Simulation summary

| Compound | Space group | System | Theory | Surface energy [J/m2] |
|---|---|---|---|---|
| Cs2TlAgF6 (cesium thallium silver fluoride) | Fm-3m | (100) surface | r²SCAN+rVV10 | 0.47 |
| CdZn4S5 | P3m1 | (10-10) surface | r2SCAN meta-GGA | 0.45 |